Formula; Symmetry; System; Method; Remark; Result
SiH3OC(CH3)(CHC(CH3)(O))(ads) on Ru(10-11); -; -; r²SCAN+rVV10//rev-vdW-DF2; "the same calculation in rev-vdW-DF2 missed its lab check; a lower, chelated state may have been missed; some starts fell apart, so it may be short-lived"; "adsorbate binding energy (negative = attractive) -1.37 eV; formation energy relative to CH4(g), H2O(g), SiH4(g) and H2(g) 4.46 eV"
Al2O3 (amorphous, 7.2 surface OH per nm²); -; "surface Al atom (bonded to 5 O, and to O of the adsorbate; 1.9 Å below the adsorbate-free surface's top heavy atom) beside intact adsorbed tBuCOOH, coverage 0.90 per nm²"; r²SCAN ΔSCF on r²SCAN+rVV10 geometries; "one small patch, and a learned potential made the glass; the surface is metastable, as it has a lower form; its calibration, in a metal, may not carry over"; Al 2p3/2 binding energy (referenced to the vacuum level of the adsorbate-free surface, calibrated to one measured line) 80.01 eV
interstitial O in amorphous InGaZnO4 (cooled at 3 K/ps); -; at a site where it rests at charge 0 as a peroxide ion, with O bonded to Ga at 2.04 Å, Zn at 2.13 Å, In at 2.27 Å, and O bonded to In at 2.16 Å, In at 2.20 Å; DD-PBE0; "a learned potential made the glass; not checked against measurements, and a related check on crystals missed; a single hole may be bound too weakly; one site in one model; includes a lasting rearrangement of the glass"; effective correlation energy U -1.27 eV
L12 Al3Sc; Pm-3m; -; r²SCAN (VASP); not checked against measurements; ρλ at constant λ 13.1 ×10⁻¹⁶ Ω m²